First-principles data

Task: estimate the GFN1-xTB (tight binding) result for Ge2Si5C5 (No. 156) (at 1 GPa) (remark: doubtful: it relaxed to a cell whose proportions differ from the given one's by over 8%).
Answer: density of states N(E) averaged over approximately EF ± 0.4 eV 0.238 states/eV per atom

Q: What does LDA give for HfSnSe4 (No. 31) (at 20 GPa)?
A: The density of states N(E) averaged over approximately EF ± 0.4 eV is 0.223 states/eV per atom.

Q: What does LAK give for MgCr4O8 (No. 216) (no spin) (remark: doubtful)?
A: The density of states N(E) averaged over approximately EF ± 0.4 eV is 0.562 states/eV per atom.

Task: estimate the PBE result for Hf5TiN6 (No. 123) (+2% uniaxial strain along [100], other dimensions held).
Answer: density of states N(E) averaged over approximately EF ± 0.4 eV 0.343 states/eV per atom